DFT results

Task: estimate the HSE06 with independent particles result for Cs2KMoF6 (Fm-3m, No. 225) (wavelength: 165).
Answer: absorption coefficient at 165 nm on HSE06's bands 2.10 per μm, electronic permittivity by independent particles on HSE06's bands 2.31 and Abbe number on HSE06's bands 81.0